ScTlGeBr6 in P312; r2SCAN+rVV10 shifted to the HSE06 gap; onset of direct absorption at 1 per μm 3.62 eV; calculated onset above band gap 0.15 eV; onset of direct absorption at 10 per μm 3.69 eV; direct absorption at 589 nm 0.00 per μm; efficiency of an ideal solar cell 0.5 μm thick by direct absorption 0.8 %
Na6Zn(SO4)4·2H2O in P-1; r2SCAN shifted to the HSE06 gap; onset of direct absorption at 1 per μm 8.06 eV; calculated onset above band gap 1.01 eV; onset of direct absorption at 10 per μm 9.05 eV; direct absorption at 589 nm 0.00 per μm; efficiency of an ideal solar cell 0.5 μm thick by direct absorption 0.0 %
MnBa2S3 in Pnma; r2SCAN+rVV10 shifted to the HSE06 gap; onset of direct absorption at 1 per μm 3.29 eV; calculated onset above band gap 0.51 eV; onset of direct absorption at 10 per μm 3.76 eV; direct absorption at 589 nm 0.00 per μm; efficiency of an ideal solar cell 0.5 μm thick by direct absorption 2.2 %
rubidium germanium trichloride (RbGeCl3) in P21/m; r2SCAN+rVV10 shifted to the HSE06 gap; onset of direct absorption at 1 per μm 4.64 eV; calculated onset above band gap 0.02 eV; onset of direct absorption at 10 per μm 4.82 eV; direct absorption at 589 nm 0.00 per μm; efficiency of an ideal solar cell 0.5 μm thick by direct absorption 0.0 %
C3H5N7O7 in Pc; r2SCAN+rVV10 shifted to the HSE06 gap; onset of direct absorption at 1 per μm 3.64 eV; calculated onset above band gap 0.01 eV; onset of direct absorption at 10 per μm 3.69 eV; direct absorption at 589 nm 0.00 per μm; efficiency of an ideal solar cell 0.5 μm thick by direct absorption 0.8 %
InYBaO4 in P21/c; r2SCAN shifted to the HSE06 gap; onset of direct absorption at 1 per μm 4.58 eV; calculated onset above band gap 0.39 eV; onset of direct absorption at 10 per μm 5.40 eV; direct absorption at 589 nm 0.00 per μm; efficiency of an ideal solar cell 0.5 μm thick by direct absorption 0.0 %
MgCdGeCl6 in P42nm; r2SCAN+rVV10 shifted to the HSE06 gap; onset of direct absorption at 1 per μm 4.29 eV; calculated onset above band gap 0.03 eV; onset of direct absorption at 10 per μm 4.30 eV; direct absorption at 589 nm 0.00 per μm; efficiency of an ideal solar cell 0.5 μm thick by direct absorption 0.0 %
Cs2CaAg2(SCN)6·2H2O in P21/c; r2SCAN+rVV10 shifted to the HSE06 gap; onset of direct absorption at 1 per μm 4.67 eV; calculated onset above band gap 0.23 eV; onset of direct absorption at 10 per μm 4.90 eV; direct absorption at 589 nm 0.00 per μm; efficiency of an ideal solar cell 0.5 μm thick by direct absorption 0.0 %